DFT results

| formula | space group | system | theory | remark | result |
|---|---|---|---|---|---|
| tetragonal (P42/nmc) phase of Hf$_{0.5}$Zr$_{0.5}$O$_2$ doped with Y on 6.25% of cation sites, with 1.56% of the O sites vacant for charge compensation | - | clamped to the polar phase's (111) plane at 0% biaxial strain, in its own lowest orientation, one quasi-random Hf15Zr15Y2O63 cell | r2SCAN+rVV10 | - | mean Born charge of yttrium 3.97 e; mean Born charge of hafnium 5.27 e; mean Born charge of zirconium 5.38 e; mean Born charge of oxygen -2.66 e |
| interstitial N in the subsurface of Si-terminated TaSi$_2$(10$\bar{1}$2) | - | 1.0 N atoms/nm², most stable site 2.15 to 4.3 Å deep | RPBE on rescaled rev-vdW-DF2 geometries | the same calculation in rev-vdW-DF2 missed its lab check on pure metals | E$_{abs}$(N) vs. NH$_3$(g) − 3/2 H$_2$(g) (exothermic if < 0) 2.63 eV; relative energy (on-surface nitrogen taken as zero) 2.73 eV |
| Ta/1H-MoS$_2$ free-standing monolayer with a four-S vacancy cluster made of two adjacent empty columns (one Ta atom) | - | - | r2SCAN+rVV10 | not checked against measurements; leaving the opening costs more; a lower state that displaces an atom of the sheet isn't counted | activation energy for penetration of the sheet from its lowest-energy site 1.91 eV |
| amorphous oxide with a metal composition of In:Ga:Zn = 4:2:3 | - | Ga atom (neighbours O at 1.82, 1.87 and 1.94 Å; nearest metal Zn at 2.88 Å; 1.89 Å from the defect) with the most spin in its sphere at an O vacancy (charge +1; the missing O was bonded to 1 In, 1 Ga and 1 Zn; nearest metals Ga at 1.9 Å, Zn at 2.3 Å, In at 2.6 Å, Zn at 3.0 Å and In at 3.5 Å) | HSE06 on r2SCAN geometries | a learned potential made the glass; it may ionize in a larger cell; this form is never the stable one in HSE06 | N$_s$↑ − N$_s$↓ in the atom's PAW sphere 0.152 electrons; p-orbital spin population in the atom's PAW sphere 0.130 electrons; d contribution to the atomic spin moment inside the PAW sphere 0.003 electrons |
| gaseous MoCp2Cl | - | name: chlorobis(cyclopentadienyl)molybdenum | PBE0-D3(BJ)//ωB97X-D3(BJ) | not checked against measurements; a ground state's spin is unsure | adiabatic ionization energy 6.24 eV |
| clean GaP(110) with adsorbed TiCl$_4$ | - | coverage 0.80 per nm², intact | r2SCAN+rVV10 | - | deformation energy of the surface 0.68 eV; deformation energy of the adsorbate 2.84 eV; interaction energy between the deformed adsorbate and the deformed surface -4.64 eV; non-local dispersion part of the adsorption energy -0.46 eV; change in vibrational zero-point energy (ZPE) due to adsorption 0.01 eV; maximum harmonic frequency of the adsorbate 424 cm⁻¹ |
| gaseous Ge(vinyl)2 | - | name: divinylgermanium | CCSD(T)//ωB97X-D3(BJ) | not checked against measurements | ionization energy without geometry relaxation 8.45 eV; adiabatic ionization energy 7.95 eV; EA (vertical) 0.81 eV; electron affinity E(optimized neutral) − E(optimized anion) 0.98 eV; anion VDE 0.96 eV |
| gaseous CrO2Br | - | name: bromodioxochromium | ωB97M-V//ωB97X-D3(BJ) | not checked against measurements; the double hybrid and the other functionals disagree; spin-contaminated | ionization energy without geometry relaxation 10.95 eV |
| the Σ19 (532)[-111] symmetric tilt grain boundary in fcc Ag | - | - | RPBE | the same calculation in r2SCAN missed its lab check | GBE (grain boundary energy) 0.435 J/m² |
| substitutional chlorine impurity (Cl_O) in an amorphous oxide of In and Zn in the atomic ratio 1:1 | - | at an O site originally bonded to Zn at 1.96 Å, In at 2.09 Å, In at 2.14 Å, Zn at 2.22 Å | HISS | a learned potential made the glass; not checked against measurements; one site in one model; includes a lasting rearrangement of the glass | E$_{CBM}$ - E(+/-) -0.90 eV |
| amorphous HfO$_2$ surface with OH at an areal density of 6.7 nm⁻² | - | C atom (bonded to 2 O and C) of intact adsorbed EtCOOH, coverage 0.84 per nm² | r2SCAN on r2SCAN+rVV10 geometries | one small patch, and a learned potential made the glass; less sure, as electrons probably drifted into a level that the hole pulls down | C Bader charge (core-hole state, incl. hole charge) 0.44 e; number of electrons gained by the adsorbate on core-hole formation from Bader analysis, which overestimates the charge transfer 0.35 |
| BaTiO$_3$ crystallized in a perovskite lattice | - | (001) film at -2% biaxial strain, space group P4mm, pseudocubic axes a ≤ b, single domain at 0 K and fixed strain | r2SCAN+rVV10 with PBEsol's Born charges and ε∞ | this method missed its lab check; the cell is polar, so this may be a frozen ferroelectric's response | large-signal out-of-plane permittivity over ±1 MV/cm 21.2; out-of-plane polarization change ΔP$_⊥$ under a field of 1 MV/cm applied in the stiffer sense 1.75 μC/cm²; out-of-plane energy storage density at 1 MV/cm (stiffer polarity) 0.87 J/cm³ |
| unsupported monoclinic θ-Al$_2$O$_3$($\bar{2}$01) film (C2/m, 6 cation layers) | - | indexed on a 11.8 × 2.9 × 5.6 Å cell, bare | r2SCAN+rVV10 | not checked against measurements | average bond length d$_{avg}$ of surface O coordinated to 3 metal atoms 1.80 Å; mean Bader charge of 3-coordinate oxygen at the surface -1.65 e |
| InGaZnO$_4$ in the amorphous state | - | O atom (bonded to 1 In and 2 Ga at 1.85 to 2.09 Å), defect-free, quenched sample 7 | r2SCAN | such values missed their lab check; a learned potential made the glass | C_Q (e²qQ/h) of ¹⁷O 7.09 MHz; electric field gradient asymmetry parameter 0.02 |
| Ni(EtCp) adsorbed on Ni/Si-terminated NiSi(111) | - | - | optB88-vdW//rev-vdW-DF2 | the same calculation in rev-vdW-DF2 missed its lab check | energy of formation from Ni(s), CH$_4$(g) and H$_2$(g) 4.93 eV |
| organosilicate glass (SiCOH) with one methyl group to each Si | - | - | DD-PBE0 on r2SCAN+rVV10 cells | the glass is a bond-switching model | calculated E$_{gap}$ with localized tail states counted 9.55 eV |
| Si(100)-(2×1) surface with every surface dimer terminated by one Cl per atom | - | etch step (*Si)2(*SiCl)SiCl + HCl(g) → (*Si)(*SiCl)SiCl2 + *SiH (HCl breaking the Si-Si back bond), 1.18 nm² cell | RPBE//r2SCAN+rVV10 | r2SCAN+rVV10 missed its lab check on barriers | activation energy from the adsorbed state 2.20 eV; ΔE$_{TS}$ (relative to the separated reactants) 2.28 eV; activation energy of the reverse reaction 1.31 eV; overall activation energy, taken as the largest climb from any state to a later one 2.28 eV |
| reaction Ru(acac)2* + H* → Ru(acac)* + Hacac* on Al-terminated RuAl(100) | - | Hacac: acetylacetone (enol), acac: acetylacetonate | harmonic transition-state theory on r2SCAN+rVV10//rev-vdW-DF2 | the same calculation in rev-vdW-DF2 missed its lab check on barriers; only an estimate, as no saddle converged | log10(k$_f$/s⁻¹) at 200 °C, per site at unit coverages -11.2; log10(k$_f$/s⁻¹) at 300 °C, per site at unit coverages -7.0; log10(k$_f$/s⁻¹) at 400 °C, per site at unit coverages -4.1; log10 of the reverse rate coefficient in s⁻¹ per surface site at 300 °C, for unit coverages of the reacting species -0.5 |
| surface reaction AlH(CH$_3$)$_2$(ads) + TaCl$_5$(ads) → AlH(CH$_3$)$_2$Cl(ads) + TaCl$_4$(ads) on Al-terminated Al$_3$Ta(110) | - | - | rev-vdW-DF2 | - | Ta-Cl separation at the saddle point for the dissociating bond 3.28 Å; d$_{TS}$(Al-Cl), forming bond 2.67 Å; abs(ν$_{imag}$) at the TS, rigid slab 71 cm⁻¹; net Bader charge on the adsorbate in the activated complex -2.81 e; ZPE(TS) − ZPE(reactant state) 0.00 eV |
| gas-phase dissociation 1-C4F8⁺ → C2F5 + C2F3⁺ | - | parent molecule: octafluoro-1-butene | ωB97M-V//ωB97X-D3(BJ) | not checked against measurements; a ground state's spin is unsure | reaction energy for dissociation at 0 K 4.28 eV |
| amorphous oxide with a metal composition of In:Ga:Zn = 2:1:2 | - | In atom (bonded to 4 O; 3.45 Å from the defect) at an O vacancy holding one H (charge -1; as H on metal; the missing O was bonded to 1 In, 1 Ga and 1 Zn; nearest metals Ga at 1.9 Å, Zn at 1.9 Å, In at 2.2 Å, In at 3.5 Å and Ga at 3.5 Å) | r2SCAN | such values missed their lab check, which had only other elements; a learned potential made the glass; it may ionize in a larger cell; metals trap two of the electrons, and in HSE06 such forms are almost never as stable as charge +1 | ¹¹⁵In nuclear quadrupole coupling constant (C_Q) 325 MHz; electric field gradient asymmetry parameter 0.05 |
| amorphous oxide with a metal composition of In:Ga:Zn = 3:1:2 | - | In atom (bonded to 5 O; 3.44 Å from the defect) at interstitial H (charge +1; as a hydroxyl; nearest metals Zn at 2.5 Å, In at 2.7 Å, Ga at 2.8 Å, Ga at 3.0 Å and In at 3.1 Å) | LAK on r2SCAN geometries | such values missed their lab check, which had only other elements; a learned potential made the glass; the structure isn't a minimum in HSE06; the sign means little, as η is near 1 | ¹¹⁵In nuclear quadrupole coupling constant (C_Q) -306 MHz |
| 4H-SiC(0001), with one H on each top Si atom, after adsorbing 1.0 O per nm² | - | 0.98 nm² cell | rev-vdW-DF2//r2SCAN+rVV10 | on the hexagonally stacked one of this polytype's two terraces; r2SCAN+rVV10 missed its lab check on level shifts | vacuum level shift relative to the unmodified surface, referenced to the electrostatic potential deep in the slab -0.10 eV |
| aluminum antimonide | F$\bar{4}$3m, no. 216 | Fe$_{\mathrm{i}}$ | HSE06 | a lower state may be missing; a charge may not be stable; this method missed its lab check | lowest thermodynamically stable charge state -1 e |